Within AMSET without the carriers' screening of phonons (r2SCAN's bands fitted to HSE06's, with spin-orbit coupling), W2SbAs3O12 (Pm) is found to have a Fröhlich scattering fraction for electrons in the impurity-free crystal at 900 K of 69 %, an AMSET peak σS² along the most favourable axis divided by σS² along the least favourable axis at equal n-type doping and 900 K of 772.3, a maximum n-type power factor along the best axis at 900 K (AMSET) of 5.1 μW/(cm K²), an AMSET n-type conductivity at 900 K for n = 10¹⁹ cm⁻³ of 4 S/cm and a μ_e (n = 10¹⁹ cm⁻³, 900 K, AMSET) of 2 cm2/V·s.
Cs2P2S6 (No. 71) was studied in AMSET without the carriers' screening of phonons (r2SCAN's bands fitted to HSE06's, with spin-orbit coupling), where its Fröhlich scattering fraction for electrons in the impurity-free crystal at 900 K equals 94 %, its AMSET peak σS² along the most favourable axis divided by σS² along the least favourable axis at equal n-type doping and 900 K equals 4.5, its maximum n-type power factor along the best axis at 900 K (AMSET) equals 3.0 μW/(cm K²), its AMSET n-type conductivity at 900 K for n = 10¹⁹ cm⁻³ equals 1 S/cm and its μ_e (n = 10¹⁹ cm⁻³, 900 K, AMSET) equals 1 cm2/V·s.
lead orthostannate (Pb2SnO4) (No. 135) was studied in AMSET without the carriers' screening of phonons (r2SCAN's bands fitted to HSE06's, with spin-orbit coupling), where its Fröhlich scattering fraction for electrons in the impurity-free crystal at 900 K equals 98 %, its AMSET peak σS² along the most favourable axis divided by σS² along the least favourable axis at equal n-type doping and 900 K equals 16.0, its maximum n-type power factor along the best axis at 900 K (AMSET) equals 10.0 μW/(cm K²), its AMSET n-type conductivity at 900 K for n = 10¹⁹ cm⁻³ equals 8 S/cm and its μ_e (n = 10¹⁹ cm⁻³, 900 K, AMSET) equals 5 cm2/V·s.
Ga2SbSe4 (No. 126) was studied in AMSET without the carriers' screening of phonons (r2SCAN's bands fitted to HSE06's, with spin-orbit coupling), where its Fröhlich scattering fraction for electrons in the impurity-free crystal at 900 K equals 95 %, its AMSET peak σS² along the most favourable axis divided by σS² along the least favourable axis at equal n-type doping and 900 K equals 1.7, its maximum n-type power factor along the best axis at 900 K (AMSET) equals 6.2 μW/(cm K²), its AMSET n-type conductivity at 900 K for n = 10¹⁹ cm⁻³ equals 2 S/cm and its μ_e (n = 10¹⁹ cm⁻³, 900 K, AMSET) equals 1 cm2/V·s.
Within AMSET without the carriers' screening of phonons (r2SCAN's bands fitted to HSE06's, with spin-orbit coupling), CsIn5S8 (C2/m) is found to have a Fröhlich scattering fraction for electrons in the impurity-free crystal at 900 K of 97 %, an AMSET peak σS² along the most favourable axis divided by σS² along the least favourable axis at equal n-type doping and 900 K of 3.4, a maximum n-type power factor along the best axis at 900 K (AMSET) of 6.5 μW/(cm K²), an AMSET n-type conductivity at 900 K for n = 10¹⁹ cm⁻³ of 16 S/cm and a μ_e (n = 10¹⁹ cm⁻³, 900 K, AMSET) of 10 cm2/V·s.
kesterite Ag2GeS4Zn (No. 82) (temperature: 900, bands: hse06, carriers: electrons, doping: 19) was studied in AMSET without the carriers' screening of phonons (r2SCAN's bands fitted to HSE06's, with spin-orbit coupling), where its Fröhlich scattering fraction for electrons in the impurity-free crystal at 900 K equals 91 %, its Fröhlich scattering rate for electrons in the pristine material at 900 K equals 122.6 per ps and its Seebeck coefficient calculated with AMSET at 900 K and an electron concentration of 10¹⁹ cm⁻³ equals -242 μV K⁻¹.
Within AMSET without the carriers' screening of phonons (r2SCAN's bands fitted to HSE06's, with spin-orbit coupling), ordered Cd0.75Zn0.25Se (No. 215) is found to have a Fröhlich scattering fraction for electrons in the impurity-free crystal at 900 K of 95 %, an AMSET peak σS² along the most favourable axis divided by σS² along the least favourable axis at equal n-type doping and 900 K of 1.0, a maximum n-type power factor along the best axis at 900 K (AMSET) of 4.6 μW/(cm K²), an AMSET n-type conductivity at 900 K for n = 10¹⁹ cm⁻³ of 128 S/cm and a μ_e (n = 10¹⁹ cm⁻³, 900 K, AMSET) of 80 cm2/V·s.
MgCdTe2 (P-4m2) was studied in AMSET without the carriers' screening of phonons (r2SCAN's bands fitted to HSE06's, with spin-orbit coupling), where its Fröhlich scattering fraction for electrons in the impurity-free crystal at 900 K equals 95 %, its AMSET peak σS² along the most favourable axis divided by σS² along the least favourable axis at equal n-type doping and 900 K equals 1.1, its maximum n-type power factor along the best axis at 900 K (AMSET) equals 4.8 μW/(cm K²), its AMSET n-type conductivity at 900 K for n = 10¹⁹ cm⁻³ equals 89 S/cm and its μ_e (n = 10¹⁹ cm⁻³, 900 K, AMSET) equals 55 cm2/V·s.
B1 magnesium selenide was studied in AMSET without the carriers' screening of phonons (r2SCAN's bands fitted to HSE06's, with spin-orbit coupling), where its Fröhlich scattering fraction for electrons in the impurity-free crystal at 900 K equals 98 %, its AMSET peak σS² along the most favourable axis divided by σS² along the least favourable axis at equal n-type doping and 900 K equals 1.0, its maximum n-type power factor along the best axis at 900 K (AMSET) equals 9.9 μW/(cm K²), its AMSET n-type conductivity at 900 K for n = 10¹⁹ cm⁻³ equals 25 S/cm and its μ_e (n = 10¹⁹ cm⁻³, 900 K, AMSET) equals 16 cm2/V·s.
Within AMSET without the carriers' screening of phonons (r2SCAN's bands fitted to HSE06's, with spin-orbit coupling), cristobalite-type boron arsenate is found to have a Fröhlich scattering fraction for electrons in the impurity-free crystal at 900 K of 94 %, an AMSET peak σS² along the most favourable axis divided by σS² along the least favourable axis at equal n-type doping and 900 K of 1.1, a maximum n-type power factor along the best axis at 900 K (AMSET) of 2.4 μW/(cm K²), an AMSET n-type conductivity at 900 K for n = 10¹⁹ cm⁻³ of 9 S/cm and a μ_e (n = 10¹⁹ cm⁻³, 900 K, AMSET) of 6 cm2/V·s.
lanthanum tungsten oxide (La6WO12) (No. 148) was studied in AMSET without the carriers' screening of phonons (r2SCAN's bands fitted to HSE06's, with spin-orbit coupling), where its Fröhlich scattering fraction for electrons in the impurity-free crystal at 900 K equals 68 %, its AMSET peak σS² along the most favourable axis divided by σS² along the least favourable axis at equal n-type doping and 900 K equals 1.8, its maximum n-type power factor along the best axis at 900 K (AMSET) equals 0.3 μW/(cm K²), its AMSET n-type conductivity at 900 K for n = 10¹⁹ cm⁻³ equals 0.00 S/cm and its μ_e (n = 10¹⁹ cm⁻³, 900 K, AMSET) equals 0.0 cm2/V·s.
MgZnSeS (P3m1) was studied in AMSET without the carriers' screening of phonons (r2SCAN's bands fitted to HSE06's, with spin-orbit coupling), where its Fröhlich scattering fraction for electrons in the impurity-free crystal at 900 K equals 95 %, its AMSET peak σS² along the most favourable axis divided by σS² along the least favourable axis at equal n-type doping and 900 K equals 1.4, its maximum n-type power factor along the best axis at 900 K (AMSET) equals 4.5 μW/(cm K²), its AMSET n-type conductivity at 900 K for n = 10¹⁹ cm⁻³ equals 64 S/cm and its μ_e (n = 10¹⁹ cm⁻³, 900 K, AMSET) equals 40 cm2/V·s.